Calculations on a neutral Va_La center (next to 4 As, 4 Ge and 8 Pd) in La2Pd4Ge3As (P4mm, tetragonal) (30-site supercell) with r²SCAN yield an average outward movement of the atoms coordinating the defect site of -0.007 Å and a maximum displacement of a host atom from its unrelaxed position of 0.031 Å.